* O interstitial defect in the vicinity of the orthorhombic Hf<sub>0.5</sub>Zr<sub>0.5</sub>O<sub>2</sub>(100)/a-Al<sub>2</sub>O<sub>3</sub> interface, 0.6 Å into the orthorhombic Hf0.5Zr0.5O2 from interface 1, bonded to 1 Al + 1 Hf + 1 O + 1 Zr at charge +2, bonded to 1 Al + 1 Hf + 1 Zr at charge -2: HSE06 hybrid DFT (remark: one site in one model; a metastable level; the defect moves or rebonds away from this site; this method missed its lab check; includes rebonding) vertical transition level ε<sub>v</sub>(-1 → 0) above the orthorhombic Hf<sub>0.5</sub>Zr<sub>0.5</sub>O<sub>2</sub> valence band maximum 0.35 eV, E(q = 0, geometry of q = -1) − E(q = 0, relaxed geometry) 2.50 eV, mass-weighted distortion ΔQ (0/-1) 19.8 amu^½ Å